formula	space group	functional	volume [Å³ per atom]
CaSn3Se4	Pm-3m	vdW-DF3-opt2	26.8